Calculated properties

At the harmonic transition-state theory on rev-vdW-DF2 level, the decomposition of H2O* to OH* + H* over silicon-terminated tetragonal MoSi2(112) with preadsorbed oxygen (7.3 atoms/nm²) (1.24 nm² cell) (remark: this method missed its lab check on clean surfaces' barriers; the surface itself rearranges; the layer rearranges into a lower form than its reference; the layer has a lower arrangement that the search missed; the barrier may be too high, as the path starts above the reactants' lowest state; counts from the reactant's rearranged layer; the top may be too high, as its layer is in a higher form than the reactant's; may include a further rebuilding of the surface) shows a log10 of the forward rate constant in s⁻¹ at 200 °C of 5.1, a log10 of the forward rate constant in s⁻¹ at 300 °C of 6.6, a log10 of the forward rate constant in s⁻¹ at 400 °C of 7.6 and a log10 of the backward rate constant in site⁻¹ s⁻¹ at 300 °C and unit coverages of -5.4.
At the PBE0-D3(BJ) on r2SCAN+rVV10 geometries level, the reaction Si-C + H2O → Si-OH + H-C of one molecule with one Si-C bond in SiBCN (amorphous, 8 at% H, model formula Si28B24N54C8H10) (at one 1.82 Å bond picked for a low transition state, with the attacked Si bonded to 3 N and 1 C, and the leaving C to 1 B and 2 Si at angles of 106° and 133° to the bond) (remark: not checked against measurements; the glass is a bond-switching model; other bonds change too; this glass's gap and easiest reactions may be those of defects; counted from a lower form of the glass) shows a pre-reaction complex (PRC) formation energy from the free gas molecule and the empty glass host of -0.65 eV.
At the r2SCAN-D4//ωB97X-D3(BJ) level, gaseous MoH2CpI shows a triplet energy relative to the singlet state of 27.9 kJ mol⁻¹.
According to RPBE//rev-vdW-DF2, the reaction N2H4* → NH2NH* + H* on Ru(0001) precovered with 11.8 O per nm² (1.02 nm² cell) (remark: not checked against measurements) has a surface reaction energy ΔE, each adsorbate in its own cell of 0.45 eV.
According to RPBE on rescaled rev-vdW-DF2 geometries, subsurface H migration toward the (111) surface of Cu (2.0 H atoms/nm², from its most stable site up to 2.15 Å deep to that on the surface) has an overall ΔE‡ (no ZPE correction) of 0.03 eV.
At the HSE06 level, iron on the titanium site in anatase titania (charge 0, spin 2, about D2d symmetry, nucleus: Ti with 6 O at 1.88 to 2.01 Å, 3.04 Å from the atom with the most spin, mean of 4 alike) shows a spin-up minus spin-down electron count in the atom's Voronoi cell of 0.006 electrons, a N_s↑ − N_s↓ in the atom's PAW sphere of 0.001 electrons, a spin-up minus spin-down p occupation in the atom's PAW sphere of 0.001 electrons and a d-orbital spin population in the atom's PAW sphere of 0.005 electrons.
At the ωB97M-V//r2SCAN+rVV10 level, Hf(OMe)4 adsorbed on α-cristobalite SiO2(101) with 4.9 single silanols per nm² (coverage 0.61 per nm², intact) (remark: the same calculation in r2SCAN+rVV10 missed its lab check; counts from the monomer, though the vapour can be largely dimers) shows an adsorption energy (negative if bound) of -1.54 eV.
At the ωB97M(2)//PBE0-D3(BJ) level, the gas-phase reaction Si(CH3)3(N(CH3)2) → Si(CH3)(N(CH3)2) + C2H6 (remark: not checked against measurements) shows a reaction enthalpy at 298 K of 198.2 kJ mol⁻¹.
According to PBEsol on HSE06 geometries, a Si vacancy with added 2 H (charge +1; spin moment 1 μB; 3.8 Å into the Si from the interface; nearest its centre are H at 1.0 Å, H at 1.0 Å and Si at 2.2 Å) in a stack of Si3N4 on (001) silicon (remark: atoms' shifts narrowly missed their lab check; one small model of the interface) has a defect-induced initial-state Si 2p CLS of a single atom at 2.2 Å from the centre of the defect of 0.17 eV, a defect-induced initial-state Si 2p CLS of a single atom at 2.4 Å from the centre of the defect of -0.13 eV, a defect-induced initial-state Si 2p CLS of a single atom at 2.7 Å from the centre of the defect of 0.04 eV, a defect-induced initial-state Si 2p CLS of a single atom at 3.4 Å from the centre of the defect of 0.21 eV, a defect-induced initial-state Si 2p CLS of a single atom at 3.5 Å from the centre of the defect of 0.90 eV and a defect-induced initial-state Si 2p CLS of a single atom at 3.6 Å from the centre of the defect of 0.19 eV.
At the r2SCAN+rVV10 level, O vacancy in the vicinity of the a-InGaZnO4/a-Al2O3 interface (2.4 Å into the amorphous InGaZnO4 from interface 1, total charge 0, reaction: the O vacancy + H2 → 2 H on its cations) (remark: one path at one site in one model; the H2 is bound to the site; may include a change elsewhere in the stack; the start is hardly a minimum; the reactants have a lower arrangement; not checked against measurements) shows an E_IS relative to neutral site + H2(g) of 0.93 eV.
At the RPBE//rev-vdW-DF2 level, HCl adsorbed on Al/Sc-terminated Al3Sc(111) (remark: the same calculation in rev-vdW-DF2 missed its lab check; some starts fell apart, so it may be short-lived) shows an adsorption energy E_ads (negative = bound) of -0.02 eV.
According to PBEsol ΔSCF on r2SCAN+rVV10 geometries, a C atom (bonded to 3 H and C; C-C 1.53 Å) of intact adsorbed GaEt3 on Mo(110), with half a layer of O in threefold hollows (2×1) (coverage 0.89 per nm²) (remark: not checked against measurements; at best metastable, as a reacted form is lower) has a ΔE_B(C 1s) relative to C bonded to 3 H and C in GaEt3(g), after adding the adsorbate-free surface's work function Φ of -1.24 eV.
At the r2SCAN level, an In atom (bonded to 6 O; 3.52 Å from the defect) at an O vacancy holding one H (charge -1; as H on metal; the missing O was bonded to 2 In and 1 Zn; nearest metals Zn at 1.8 Å, In at 2.1 Å, In at 2.3 Å, In at 3.3 Å and In at 3.4 Å) in amorphous In-Ga-Zn oxide (In:Ga:Zn = 2:1:3) (remark: such values missed their lab check, which had only other elements; a learned potential made the glass; metals trap two of the electrons, and in HSE06 such forms are almost never as stable as charge +1; includes a lasting rearrangement of the glass) shows a ¹¹⁵In NMR quadrupolar coupling parameter C_Q of -166 MHz and an EFG tensor asymmetry of 0.82.
According to r2SCAN on r2SCAN+rVV10 geometries, reacted AlCl3 (split into Al (on N) and 3 × Cl (on Si)) on β-Si3N4 (0001) surface without adsorbates (coverage 0.67 per nm²) (remark: the surface is metastable, as it has a lower form; other products may be lower) has an adsorbate-induced vacuum level shift relative to the adsorbate-free surface of 0.00 eV.
At the r2SCAN level, an ordered alloy formed by replacing 1 out of every 16 Si atoms with B in Si (silicon) in Fd-3m (neutral Si15B cell of symmetry F-43m, in shear on (111) along [11-2], other stresses relaxed) shows a normal strain ε_n across the shear plane at γ = 42% of 1.2 %.
According to r2SCAN+rVV10, a 5-atom Al cluster on monolayer MoS2 (lowest flat-lying form) has a shortest Al-Al distance in the cluster of 2.59 angstrom, a nearest-neighbour distance to surface S of 2.36 angstrom, a cluster charge by Bader (QTAIM) partitioning of 1.79 e, a total Hirshfeld spin moment of the cluster of 0.2 Bohr magnetons and an adhesion energy relative to the free cluster frozen in its supported geometry (positive = bound) of 2.16 eV.
At the PBE0-D3(BJ)//ωB97X-D3(BJ) level, the Cl-loss channel forming SbOCl⁻ in DEA to gaseous SbOCl2 (remark: not checked against measurements) shows a thermochemical threshold at 0 K of -0.08 eV.
At the DD-RSH-CAM level, H on F's site in rhombohedral YOF in R-3m shows a distance between H and its nearest neighbor Y in the -2 charge state of 2.31 angstrom and an off-center displacement of H (charge state -2) of 0.04 angstrom.
At the rev-vdW-DF2 level, an adlayer of Me-amd on Ni-terminated δ-Ni2Si(100) (axes b < a < c) (1.57 nm² cell, Me-amd: N,N'-dimethylacetamidinate) (remark: not checked against measurements) shows an average formation energy per adsorbate at a coverage of 0.6 nm⁻², relative to gas-phase CH4, NH3 and H2 of 2.86 eV, an average formation energy per adsorbate at a coverage of 1.3 nm⁻², relative to gas-phase CH4, NH3 and H2 of 2.85 eV, an average formation energy per adsorbate at a coverage of 1.9 nm⁻², relative to gas-phase CH4, NH3 and H2 of 2.86 eV, an average formation energy per adsorbate at a coverage of 2.5 nm⁻², relative to gas-phase CH4, NH3 and H2 of 2.86 eV, an average formation energy per adsorbate at a coverage of 3.2 nm⁻², relative to gas-phase CH4, NH3 and H2 of 2.96 eV and an average formation energy per adsorbate at a coverage of 3.8 nm⁻², relative to gas-phase CH4, NH3 and H2 of 3.07 eV.
According to r2SCAN molecular dynamics, one impact of a neutral 25 eV Ar atom on clean Si0.5Ge0.5(100) with the p(2×2) buckled-dimer reconstruction (incident along the normal, on a line that passes 0.68 Å from Ge 4.4 Å below the top and 1.25 Å from Si 5.8 Å below the top, slab at 0 K) (remark: not checked against measurements; the slab is thin for this impact; one trajectory, not a mean) has an E_kin(reflected Ar) of 1.84 eV, an E_f/E_i of the scattered Ar of 7.3 %, a kinetic energy of the Ge ejected from the back of 0.35 eV, an exit angle of the Ge ejected from the back (from the normal) of 9 degrees, an angle between the outgoing direction of the reflected Ar and the surface normal of 9 ° and a scattering angle θ of reflected argon (from the direction of incidence) of 171 °.
According to RPBE, vacancy-assisted diffusion of substitutional silver on rhodium sites in Rh (rhodium metal) (path: the lowest for long-range travel) (remark: the same calculation in PBEsol missed its lab check) has a minimum eigenvalue of ΔP_ij = P_ij(saddle) − ⟨P_ij(ground state)⟩, averaged over orientations, P being the elastic dipole tensor (positive for expansion) of -1.4 eV, a second-largest eigenvalue of the migration dipole tensor P_sad − ⟨P_gs⟩, ground state averaged over its orientations, positive sign for dilation of 2.5 eV and a maximum eigenvalue of the elastic dipole difference P_saddle − ⟨P_gs⟩, with ⟨ ⟩ the average over orientations (positive = expansive) of 12.5 eV.
At the PBE0-D3(BJ)/SMD//B3LYP-D4 level, the GeH(GeH3)2–H + HF reaction in water (Ge–H cleavage, germanium cluster model) (3 further explicit waters, etchant at 1 mol/L, direct path with no adduct) (remark: this method missed its lab check; ωB97M-V's barriers for Ge and SiGe are far above those from measured etch rates) shows an activation free energy at 25 °C (largest rise from the reactants or any earlier minimum) of 141.1 kJ mol⁻¹ and a log10 k (Eyring, per bond, k in s⁻¹, 25 °C, 1 M etchant) of -11.9.
According to LAK ΔSCF on r2SCAN geometries, a Ga atom (with a share of the trapped electrons; neighbours O at 1.92, 1.93, 1.93 and 1.98 Å; nearest metal Ga at 2.78 Å; 1.87 Å from the defect) at an O vacancy (charge 0; the missing O was bonded to 1 In, 1 Ga and 2 Zn; nearest metals Zn at 1.8 Å, Ga at 1.9 Å, In at 2.0 Å, Zn at 2.5 Å and Zn at 3.7 Å) in amorphous InGaZnO4 (cooled at 270 K/ps) (remark: not checked against measurements; a learned potential made the glass) has a core-electron binding energy shift ΔCEBE of Ga 2p from the Ga mean in the defect-free film of -0.38 eV.
According to PBEsol, antipolar orthorhombic (Pbca) HfO2 with Ce on 12.5% of the cation sites, with the dopants filling adjacent cation planes in turn, normal to the polar phase's c axis (stress-free, Hf28Ce4O64 cell) has a smallest of the three pseudocubic lattice parameters of 5.053 angstrom, an intermediate pseudocubic lattice constant of 5.100 angstrom and a maximum pseudocubic lattice parameter of 5.252 angstrom.